Crystal; Case; Method; Remark; ⁷⁵As isotropic hyperfine coupling constant a_iso [MHz]; ⁷⁵As anisotropic hyperfine constant b (A∥ = a + 2b) [MHz]
GaAs; Sn_Ga-As_Ga, charge 0, spin 1/2, about Cs symmetry, nucleus: As with 3 Ga at 2.44 to 2.45 Å and 1 As at 2.51 Å, 2.51 Å from the atom with the most spin; DD-PBE0 on HSE06 geometries; the isotropic part lacks core polarization; 77.2; 28.5